Calculated properties

Within scalar-relativistic r²SCAN, an isolated pair of neutral Co and Au atoms (lowest electronic state found) is found to have an energy of the next electron configuration found above the lowest (2 Å apart) of 0.11 eV and an energy of the next electron configuration found above the lowest (2.2 Å apart) of 0.09 eV.
The reaction [C2H3O2]* + MoO2Br2 → Br* + [C2H3O2]MoO2Br at a full inhibitor layer of acetic acid (bound by AcOH + NH2* → C2H3O2* + NH3; 4.3 per nm²), less one molecule per cell, on a-Si3N4 slab terminated by NH2 (4.3 nm⁻²) and NH (4.3 nm⁻²) (A = 1.16 nm² per cell) was studied in rev-vdW-DF2//r²SCAN+rVV10 (remark: not checked against measurements; from a constrained structure, not a true saddle; its edge-sharing tetrahedra may be unusually reactive; one patch of a glass that a learned potential made; the slab has a lower form), where its transition-state energy (relative to the separated reactants) equals 0.88 eV and its activation barrier (from the adsorbed state) equals 1.95 eV.
The reaction N-H* + WF6 → N-WF5* + HF (first ligand exchange) on AlN(10-10), with one NH2 on each top Al and one H on each top N (0.93 nm² cell) was studied in transition-state theory on ωB97M-V//r²SCAN+rVV10 (remark: r2SCAN+rVV10 missed its lab check on barriers; other bonds change too), where its log10 of the rate of crossing the barrier in s⁻¹ (from the gas at 1 Torr, per free site, 300 °C) equals 4.2, its log10 of the rate of crossing the barrier in s⁻¹ (from the gas at 1 Torr, per free site, 400 °C) equals 3.7, its log10 of the rate constant of crossing the barrier in s⁻¹ (from the adsorbed state, 100 °C) equals 1.7, its log10 of the rate constant of crossing the barrier in s⁻¹ (from the adsorbed state, 200 °C) equals 4.2, its log10 of the rate constant of crossing the barrier in s⁻¹ (from the adsorbed state, 300 °C) equals 5.8 and its log10 of the rate constant of crossing the barrier in s⁻¹ (from the adsorbed state, 400 °C) equals 6.9.
The reaction [C5H7O2]* + Ru(chd)(CO)3 → [C5H7O2]Ru(chd)(CO)2* + CO (Ru(chd)(CO)3 = tricarbonyl(1,3-cyclohexadiene)ruthenium) at a full inhibitor layer of acetylacetone (enol) (bound by Hacac → C5H7O2* + ½ H2; 2.5 per nm²), less one molecule per cell, on bare Ru(0001) (1.57 nm² cell) was studied in r²SCAN+rVV10 (remark: not checked against measurements), where its reaction energy (from the separated reactants to the adsorbed products) equals -1.26 eV and its reaction energy (from the separated reactants to the separated products) equals 0.64 eV.
SiH4 on clean amorphous Al2O3 (molecular adsorption, coverage 0.90 nm⁻²) was studied in ωB97M-V//r²SCAN+rVV10 (remark: not checked against measurements; one small patch, and a learned potential made the glass; at best metastable, as a reacted form is lower in r2SCAN+rVV10), where its adsorption energy (negative if bound) equals -0.41 eV.
Within rev-vdW-DF2, an adsorption layer of CN on the (10-11) facet of hexagonal MoSi2 with silicon termination (in-plane cell area 1.07 nm²) (remark: not checked against measurements; the surface itself rearranges; may be far too high, as forms that rebuild the surface were set aside) is found to have a mean formation energy per adsorbate (14.1 per nm², against CH4(g), NH3(g) and H2(g)) of 2.74 eV.
An O atom (bonded to 2 Ga and 1 Zn at 1.84 to 1.96 Å) in amorphous In-Ga-Zn oxide (In:Ga:Zn = 1:4:1) (defect-free, quenched sample 1) was studied in HSE06 on r²SCAN geometries (remark: such values missed their lab check; a learned potential made the glass), where its quadrupole coupling C_Q of ¹⁷O equals 6.71 MHz.
Within r²SCAN+rVV10//rev-vdW-DF2, CH3NH(ads) → CH3N(ads) + H(ads) on Si-terminated PtSi(011) (axes b < a < c) (remark: the same calculation in rev-vdW-DF2 missed its lab check) is found to have an activation barrier from the adsorbed reactant of 1.90 eV.